First-principles data

We ran r2SCAN, calibrated on tetragonal LaFeRhSi₂ in P4/nmm, tetragonal (element: Fe) and found that its Mössbauer isomer shift (IS) of iron-57 is 0.19 mm/s. When L21 Fe₂VSi (element: Fe) is calculated with r2SCAN, calibrated, the Mössbauer isomer shift (IS) of iron-57 is 0.09 mm/s.